First-principles data

Formula	Symmetry	Method	Surface energy [J/m²]	Work function [eV]
PdAl3	P21/m	r2SCAN, for its lowest face	0.93	4.16
Nb2SnC MAX phase	P63/mmc	r2SCAN, for its lowest face	1.65	3.72
hexagonal intermetallic Y3In	P63/mmc	r2SCAN, for its lowest face	0.99	3.30
orthorhombic samarium gallium telluride Sm5Ga2Te2	Cmce	r2SCAN, for its lowest face	0.46	3.53